Calculated properties

1. NbSiSb (P4/nmm), (100) surface, 9.1 Å film: TASK electronic density of states near the Fermi level (within about 0.2 eV) 0.460 states/eV per atom
2. cubic Ba2GaSn6(110) surface (Fm-3m), thickness t = 10.8 Å: r2SCAN electronic density of states near the Fermi level (within about 0.2 eV) 0.584 states/eV per atom